DFT results

Formula & Symmetry & Case & Functional & Remark & Result \\
\hline
a free-standing (001) film of 8 cation layers cut from polar orthorhombic (Pca21) Hf0.5Zr0.5O2 & - & polar axis c, Hf and Zr in alternate planes, with 2 H2O taken up on each face and 1 × (H⁺ taken off on the positive face and H⁺ added on the negative face) per 26 Å² cell & HSE06 on r2SCAN+rVV10 geometries & not checked against measurements; sensitive to the arrangement of H; the k-mesh can miss a band edge & electron affinity (from the bulk band edge, polarization's positive face) 1.18 eV; electron affinity (from the bulk band edge, polarization's negative face) 0.30 eV \\
quartz (SiO₂) & P3₂21, no. 154 & arsenic–hydrogen complex (As_{Si}–Hᵢ), charge 0, atom: As with 3 O at 1.77 to 1.79 Å, part of the defect & HSE06 ΔSCF on r2SCAN geometries & such values missed their lab check & core-level As 3d binding-energy shift (relative to As on Si's site at charge +1) -3.11 eV \\
Me-amd adsorbed on Ni/Si-terminated NiSi(010) (axes b < a < c) & - & Me-amd: N,N'-dimethylacetamidinate & optB88-vdW//rev-vdW-DF2 & the same calculation in rev-vdW-DF2 missed its lab check & formation energy (against CH4(g), NH3(g) and H2(g)) 2.08 eV \\
F⁻-assisted Si–O hydrolysis step in the aqueous etching of SiO₂ (modeled by the Si(OSiH₃)₂(OH)-OSiH₃ cluster) & - & extra explicit waters: 3, etchant: 1 M, mechanism: associative & ωB97M-V/SMD//B3LYP-D4 & this method missed its lab check & gas-phase electronic part of the Gibbs energy barrier at 25 °C -80.1 kJ/mol; continuum solvation part of the Gibbs energy barrier at 25 °C 77.9 kJ/mol; zero-point part of the Gibbs energy barrier at 25 °C 4.0 kJ/mol; thermal enthalpy part of the Gibbs energy barrier at 25 °C -8.9 kJ/mol; entropic (-TΔS) part of the Gibbs energy barrier at 25 °C 77.3 kJ/mol \\
monoclinic HfO2 & P21/c & interstitial Ru, with the pure elements as reservoirs & rev-vdW-DF2 with HSE06 band edges & a lower state may be missing; not checked against measurements & formation energy with Fermi level in mid gap 4.47 eV; most stable charge with Fermi level in mid gap 1 e \\
the reaction SiHF2* → SiHF* + F* on Si-terminated tetragonal MoSi2(112) & - & - & rev-vdW-DF2 & not checked against measurements & reaction energy (each species adsorbed separately) -0.19 eV \\
the reaction CH2C(C)CH2* → CH2CC* + CH2* on Al-terminated θ-CuAl2(001) & - & - & r2SCAN+rVV10//rev-vdW-DF2 & the same calculation in rev-vdW-DF2 missed its lab check; the surface itself rearranges & activation barrier from the adsorbed reactant 1.69 eV \\
bare copper(111) & - & tricarbonyl(trimethylenemethane)ruthenium adsorbed on a full inhibitor layer of 1-hexyne (bound by BuCCH → C6H9* + ½ H2; 6.1 per nm²), 10 Pa gas pressure, 1.48 nm² cell & transition-state theory on r2SCAN+rVV10 & not checked against measurements; with estimated vibrations & log10 of the equilibrium fractional coverage by the intact molecule, ignoring reactions (250 °C) -11.5 \\